La$_{x}$Y$_{1-x}$ScO$_{3}$ (x = 0.875) (space group Pnma), random substitutional alloy; HSE06; E$_{c}$(k ≈ (0.05, 0.04, 0.25)) − E$_{VBM}$ 5.98 eV; band gap to the lowest conduction band at (0.5, 0, 0.5) on the Brillouin zone boundary 6.26 eV
(Bi$_{x}$As$_{1-x}$)$_{2}$Te$_{3}$ (x = 0.7335) (space group R$\bar{3}$m), random substitutional alloy; HSE06; E$_{c}$(k ≈ (0, 0.13, 1.23)) − E$_{VBM}$ 1.03 eV; band gap to the lowest conduction band at (0.5, 0, 0.5) on the Brillouin zone boundary 1.09 eV; E$_{c}$(k ≈ (0.13, 0.13, 0)) − E$_{VBM}$ 1.19 eV
Sb2S1.875Se1.125 (space group Pnma), random alloy; HSE06; band gap to the lowest conduction band at (0.5, 0, 0) on the Brillouin zone boundary 1.88 eV; E$_{c}$(k ≈ (0.04, 0.28, 0.01)) − E$_{VBM}$ 1.96 eV
BaYLaPdO$_{5}$ (space group P4/mbm), random substitutional alloy; HSE06; gaps to the conduction edge at other points (R) 4.09 eV; E$_{c}$(k ≈ (0.18, 0.18, 0.42)) − E$_{VBM}$ 4.20 eV; separation between the VBM and the A-point conduction-band edge 4.20 eV; bandgap to the zone-center conduction band edge 4.30 eV; band gap from the valence band maximum to the conduction band edge at M 4.43 eV